## ZnAgScY (110) surface (#216), film 4.9 angstroms in thickness
r²SCAN results
calculated bandgap energy: 0.00 eV